{"formula": "tetragonal AuFePt₆", "sg": "#139", "xc": "EAM (force field)", "B_0 [GPa]": 275}
{"formula": "orthorhombic Au₄CuGa", "sg": "#65", "xc": "PBEsol", "B_0 [GPa]": 159}
{"formula": "trigonal Co₈IrRu", "sg": "#156", "xc": "SevenNet-0 (machine-learned potential)", "B_0 [GPa]": 228}
{"formula": "cubic FeNb₆Rh", "sg": "#200", "xc": "PBEsol", "B_0 [GPa]": 217}
{"formula": "rhombohedral C₃In₆N₂", "sg": "#166", "xc": "MACE-MPA-0 (machine-learned potential)", "B_0 [GPa]": 91}
{"formula": "tetragonal CuMo₈", "sg": "#139", "xc": "PET-OMat-S (machine-learned potential)", "B_0 [GPa]": 222}
{"formula": "tetragonal CoInPd₂", "sg": "#123", "xc": "HSE06", "B_0 [GPa]": 139}
{"formula": "orthorhombic Mn₄NbSc₃", "sg": "#47", "xc": "MACE-MPA-0 (machine-learned potential)", "B_0 [GPa]": 58}
{"formula": "trigonal Pt₃SSe₅", "sg": "#157", "xc": "r2SCAN+D3(BJ)", "B_0 [GPa]": 46}
{"formula": "monoclinic Te₅Tl₂", "sg": "#12", "xc": "PET-MAD-S 1.6 (machine-learned potential)", "B_0 [GPa]": 19}
{"formula": "monoclinic AgLa₄S₇", "sg": "#12", "xc": "SevenNet-0 (machine-learned potential)", "B_0 [GPa]": 63}
{"formula": "UPt4B", "sg": "P6/mmm", "xc": "MACE-MPA-0 (machine-learned potential)", "B_0 [GPa]": 200}